HSEsol gives ordered Co2Si0.5Ge0.5 (Pmc2_1) (constrained to the Ru4SiGe lattice) a magnetization M of 1.0 Bohr magnetons per atom.

rMS-RPBEl predicts that Cr2Mn3Al (P4/mmm) (7.5 GPa) has a mean atomic volume of 11 Å³ per atom.

EAM (force field) predicts that Ta2TiCo9 (R3m) has a mean atomic volume of 12 Å³ per atom.

r²SCAN predicts that LiAgBa2Te2F2 (P-4m2) has a formation enthalpy of -2.4 eV atom⁻¹.